According to r²SCAN+rVV10, the (111) surface of Na2SO4·8H2O in P-1 (ending in half a plane of O2H2 over NaH2) has an E − E_VBM of occupied surface states of 0.57 eV and a direction-averaged surface stress (tensile positive) of 0.2 N/m.
According to r²SCAN+U, a (001)-oriented surface of triclinic LiMo3O4(PO4)3 in P-1 (outermost layer O, subsurface O) has an E − E_VBM of occupied surface states of 0.14 eV and a direction-averaged surface stress (tensile positive) of 0.4 N/m.
According to r²SCAN+U, a (100)-oriented surface of cubic ScMoF6 in Fm-3m (outermost layer a half-occupied layer of F, subsurface ScMoF4 and 2 F) has an E − E_VBM of occupied surface states of 0.86 eV and a direction-averaged surface stress (tensile positive) of 0.5 N/m.
At the DFT-r2SCAN level, a (010)-oriented surface of orthorhombic Y3Si2O8Cl in Pnma (outermost layer O, subsurface YO) shows an E − E_VBM of occupied surface states of 0.35 eV, an unoccupied surface-state depth (Ec − Ess) of 0.25 eV and a direction-averaged surface stress (tensile positive) of 0.9 N/m.
At the r²SCAN+U level, a (0001)-oriented surface of trigonal NiSnTeO6 in P-31c (outermost layer a half-occupied layer of NiTe, subsurface 3 O) shows an E − E_VBM of occupied surface states of 1.09 eV and a direction-averaged surface stress (tensile positive) of -1.6 N/m.
At the DFT-r2SCAN level, a (010)-oriented surface of monoclinic RhSbP in P21/c (outermost layer SbP, subsurface Rh) shows an E − E_VBM of occupied surface states of 0.27 eV, an unoccupied surface-state depth (Ec − Ess) of 0.11 eV and a direction-averaged surface stress (tensile positive) of 0.2 N/m.
At the r²SCAN+U level, a (110)-oriented surface of monoclinic RbFeP2O7 in P21/c (outermost layer O, subsurface a half-occupied layer of Rb2O2 and Rb) shows an E − E_VBM of occupied surface states of 0.53 eV, an unoccupied surface-state depth (Ec − Ess) of 0.11 eV and a direction-averaged surface stress (tensile positive) of 0.9 N/m.
At the DFT-r2SCAN level, the (011) surface of weberite-type La3TaO7 in Cmcm (ending in O over 2 O) shows an E − E_VBM of occupied surface states of 0.33 eV and a direction-averaged surface stress (tensile positive) of 1.6 N/m.
According to r²SCAN+rVV10, a (001)-oriented surface of orthorhombic Nd2Te3 in Pnma (outermost layer a half-occupied layer of Nd, subsurface Te) has an E − E_VBM of occupied surface states of 0.18 eV and a direction-averaged surface stress (tensile positive) of 0.3 N/m.
At the DFT-r2SCAN level, a (101)-oriented surface of tetragonal La2MoO6 in I41/acd (outermost layer O, subsurface a half-occupied layer of O, La and Mo) shows an E − E_VBM of occupied surface states of 0.23 eV and a direction-averaged surface stress (tensile positive) of 0.4 N/m.
According to r²SCAN+U, the (001) surface of monoclinic FeNbO4 in P2/c (ending in 2 O over FeNb) has an E − E_VBM of occupied surface states of 0.24 eV and a direction-averaged surface stress (tensile positive) of 1.1 N/m.
According to DFT-r2SCAN, a (100)-oriented surface of monoclinic Ba3Ga10GeO20 in C2/m (outermost layer 2 O, subsurface Ba) has an E − E_VBM of occupied surface states of 0.15 eV, an unoccupied surface-state depth (Ec − Ess) of 0.33 eV and a direction-averaged surface stress (tensile positive) of 2.8 N/m.
At the DFT-r2SCAN level, a (101)-oriented surface of tetragonal BaMg2OsH8 in P42/mmc (outermost layer a half-occupied layer of H, subsurface H) shows an E − E_VBM of occupied surface states of 0.53 eV and a direction-averaged surface stress (tensile positive) of 0.3 N/m.
At the DFT-r2SCAN level, a (010)-oriented surface of orthorhombic BiInO3 in Pnma (outermost layer a half-occupied layer of BiO, subsurface O) shows an E − E_VBM of occupied surface states of 0.10 eV and a direction-averaged surface stress (tensile positive) of 1.9 N/m.
At the DFT-r2SCAN level, a (001)-oriented surface of orthorhombic BaZn2(BO3)2 in P212121 (outermost layer a half-occupied layer of O, subsurface Ba, B, O, Zn, 3 O, Zn, BO, BO, Zn, 3 O, Zn, O, B, Ba, 2 O and Ba) shows an E − E_VBM of occupied surface states of 0.78 eV and a direction-averaged surface stress (tensile positive) of -0.2 N/m.
At the r²SCAN+U level, a (010)-oriented surface of monoclinic CoNbO4 in C2/m (outermost layer CoNbO4, subsurface CoNbO4) shows an E − E_VBM of occupied surface states of 0.62 eV, an unoccupied surface-state depth (Ec − Ess) of 0.18 eV and a direction-averaged surface stress (tensile positive) of 1.4 N/m.
According to DFT-r2SCAN, the (10-1) surface of K4Mo2O6S2·3H2O in C2/c (ending in half a plane of O over half a plane of H, half a plane of O, O, H, half a plane of H, MoO, H, half a plane of O and K) has an E − E_VBM of occupied surface states of 0.59 eV and a direction-averaged surface stress (tensile positive) of 0.2 N/m.
According to r²SCAN+rVV10, the (010) surface of Ba2YInS5 in Cmc21 (ending in S over InS) has an E − E_VBM of occupied surface states of 0.68 eV and a direction-averaged surface stress (tensile positive) of 0.5 N/m.
According to DFT-r2SCAN, a (100)-oriented surface of monoclinic SrRuO3 in P21/m (outermost layer O, subsurface Sr) has an E − E_VBM of occupied surface states of 0.29 eV, an unoccupied surface-state depth (Ec − Ess) of 0.10 eV and a direction-averaged surface stress (tensile positive) of 0.7 N/m.
At the DFT-r2SCAN level, the (110) surface of M-type GdTaO4 in C2/c (ending in GdO over O) shows an E − E_VBM of occupied surface states of 0.13 eV, an unoccupied surface-state depth (Ec − Ess) of 0.29 eV and a direction-averaged surface stress (tensile positive) of 1.7 N/m.
At the DFT-r2SCAN level, a (10-10)-oriented surface of wurtzite ZnO in P63mc (outermost layer ZnO, subsurface ZnO) shows an E − E_VBM of occupied surface states of 0.31 eV and a direction-averaged surface stress (tensile positive) of -1.4 N/m.
At the r²SCAN+U level, a (010)-oriented surface of orthorhombic BaCrF5 in P212121 (outermost layer F, subsurface 2 F) shows an E − E_VBM of occupied surface states of 0.54 eV, an unoccupied surface-state depth (Ec − Ess) of 1.00 eV and a direction-averaged surface stress (tensile positive) of 0.7 N/m.
At the r²SCAN+U level, the (010) surface of SrLaMnTaO6 in Pc (ending in O over O and SrO) shows an E − E_VBM of occupied surface states of 0.11 eV and a direction-averaged surface stress (tensile positive) of 0.8 N/m.
According to DFT-r2SCAN, the (100) surface of KNbO3 in Amm2 (ending in half a plane of KO over NbO2) has an E − E_VBM of occupied surface states of 0.15 eV and a direction-averaged surface stress (tensile positive) of 2.7 N/m.
At the DFT-r2SCAN level, a (010)-oriented surface of monoclinic BaSe2O5 in P21/c (outermost layer O, subsurface Ba) shows an E − E_VBM of occupied surface states of 0.19 eV and a direction-averaged surface stress (tensile positive) of 0.1 N/m.
At the DFT-r2SCAN level, a (100)-oriented surface of zeolite Li-A(BW) (LiAlSiO4·H2O) (outermost layer O, subsurface H2O) shows an E − E_VBM of occupied surface states of 0.58 eV and a direction-averaged surface stress (tensile positive) of 0.0 N/m.
According to DFT-r2SCAN, a (010)-oriented surface of monoclinic YAsP4 in P21/m (outermost layer a half-occupied layer of YAs, subsurface P) has an E − E_VBM of occupied surface states of 0.40 eV and a direction-averaged surface stress (tensile positive) of 1.0 N/m.
At the DFT-r2SCAN level, a (0001)-oriented surface of trigonal BaPtTeO6 in P312 (outermost layer a half-occupied layer of Ba, subsurface 3 O) shows an E − E_VBM of occupied surface states of 0.12 eV and a direction-averaged surface stress (tensile positive) of -0.5 N/m.
At the DFT-r2SCAN level, the (01-12) surface of rhombohedral K2LiAlF6 in R-3m (ending in K over F) shows an E − E_VBM of occupied surface states of 0.17 eV and a direction-averaged surface stress (tensile positive) of 0.3 N/m.
According to r²SCAN+rVV10, a (010)-oriented surface of monoclinic KCeSiS4 in P21/m (outermost layer a half-occupied layer of S, subsurface KCeSiS2) has an E − E_VBM of occupied surface states of 0.15 eV and a direction-averaged surface stress (tensile positive) of -0.1 N/m.
At the DFT-r2SCAN level, a (11-22)-oriented surface of hexagonal Ba(ClO4)2·3H2O in P63/m (outermost layer O, subsurface a half-occupied layer of H and 2 O) shows an E − E_VBM of occupied surface states of 0.34 eV and a direction-averaged surface stress (tensile positive) of 0.3 N/m.
According to DFT-r2SCAN, the (011) surface of parakeldyshite (Na2ZrSi2O7) in P-1 (ending in Na over O) has an E − E_VBM of occupied surface states of 1.17 eV, an unoccupied surface-state depth (Ec − Ess) of 0.67 eV and a direction-averaged surface stress (tensile positive) of -0.3 N/m.